Calculations on the TiF3-NHTi(OH)3 + H3PO4 reaction in water (Ti–N cleavage, cluster model of an oxidized Ti nitride surface) (explicit solvation by 3 further H2O, 1 mol dm⁻³ etchant, mechanism in which the metal first coordinates the new ligand) with ωB97M-V/C-PCM//B3LYP-D4 (remark: this method missed its lab check; the change with temperature is unreliable; rough, as its top isn't a saddle; the metal has fewer neighbors than in many solids, so may react far more easily than its film; the metal may hold too few waters; ωB97M-V's barriers on metals are below measured ones; forms with a further bridge, which can be much lower, were left out) yield a log10 of the reaction rate per bond in 1/s from the Eyring equation at 80 °C with 1 M etchant of 8.4 and a log10 of the reaction rate per bond in 1/s from the Eyring equation at 160 °C with 1 M etchant of 9.5.

With rev-vdW-DF2, we obtain for O out-diffusion at the N-terminated ε-TaN(10-11) surface (O overlayer of areal density 9.5 nm⁻² (8 atoms per cell), most weakly held atom rising from its optimal site 2.15 to 4.3 Å beneath the surface to its optimal site no more than 2.15 Å beneath it, remainder left adsorbed) (remark: not checked against measurements; the layer reconstructs the surface, and other reconstructions may be lower; a whole plane shifted sideways, so it may depend on the slab's size; metastable, as a structure with a displaced host atom lies lower; the saddle leads to a state with a displaced host atom; not the effective barrier, as the route passes a lower minimum that would trap the atom) a transition-state energy relative to the initial state, excluding zero-point energy of 1.28 eV.

Calculations on an O atom (bonded to 3 Ga; 2.83 Å from the defect) at an O vacancy with one H 2.9 Å away (charge -1; as H on metal; the missing O was bonded to 3 Ga; the metals nearest to the vacant site are Ga at 1.3 Å, Ga at 1.6 Å, Ga at 2.6 Å, Ga at 3.5 Å and Ga at 3.5 Å) in non-crystalline Ga2O3 with LAK on r2SCAN geometries (remark: such values missed their lab check; a learned potential made the glass; metals trap two of the electrons) yield a C_Q(¹⁷O) of 5.06 MHz.

With ωB97M-V//ωB97X-D3(BJ), we obtain for the reactant complex of the gas-phase reaction Ru(acac)2(CO)2 + C6H5OH → Ru(OC6H5)(acac)(CO)2 + Hacac (singlet; second reactant: a molecular model of a phenolic hydroxyl; surface modeled: an oxidised carbon mask, or a resist; Hacac: acetylacetone (enol), acac: acetylacetonate) (remark: not checked against measurements) a 298 K enthalpy referenced to the isolated reactants of -49.3 kJ mol⁻¹.

With DFT-r2SCAN, we obtain for an In atom (bonded to 6 O; 2.16 Å from the defect) at an O vacancy with one H 4.1 Å away (charge +1; as H on metal; the missing O was bonded to 4 In; the metals nearest to the vacant site are In at 2.2 Å, In at 2.3 Å, In at 2.5 Å, In at 2.7 Å and Zn at 2.9 Å) in a-In-Zn-O (cation ratio In:Zn = 5:1) (remark: such values missed their lab check, which had only other elements; a learned potential made the glass) a ¹¹⁵In NMR quadrupolar coupling parameter C_Q of -309 MHz and an asymmetry ηQ of the quadrupole coupling tensor of 0.37.

Calculations on a Ga atom (bonded to 5 O at 1.86 to 2.01 Å) in a-In-Ga-O (cation ratio In:Ga = 2:1) (pristine, quenched model 8) with DFT-r2SCAN (remark: such values missed their lab check; a learned potential made the glass) yield a ⁷¹Ga quadrupole coupling C_Q (eQV_zz/h) of -9.5 MHz and an asymmetry ηQ of the quadrupole coupling tensor of 0.39.

With LC-ωPBE-D3(BJ)/SMD//B3LYP-D4 with no outer waters, we obtain for the aqueous conversion of [Te(C3H3O4)(OH)3] (seesaw, singlet, ligand bound by 1 carboxyl O, protonated at carboxyl O) to [Te(C3H3O4)(OH)3(H2O)] (square pyramidal, singlet, ligand bound by 1 carboxyl O, protonated at carboxyl O) (balanced by liquid water; ligand, in any protonation state: malonate) (remark: not checked against measurements) a change in standard Gibbs free energy at 25 °C of 20.8 kJ mol⁻¹.

With r2SCAN+rVV10, we obtain for the etch step (*Si)2(*SiCl)SiCl + CF3(g) → (*Si)2SiCl(CF3) + *SiCl• (CF3• breaking the Si-Si dimer bond) on dimerized Si(100)-(2×1) with one terminal Si-Cl bond per dimer atom (1.18 nm² surface cell) (remark: so low a frequency is only rough) a lower bound on the magnitude of the TS imaginary frequency of 193 cm-1.